DFT results

crystal  system  functional  remark  vacuum work function [eV]
ZrTi2Sn2Se10  neutral Ti-site vacancy in a sheet, 30 atoms/cell  DFT (LDA)  doubtful  5.76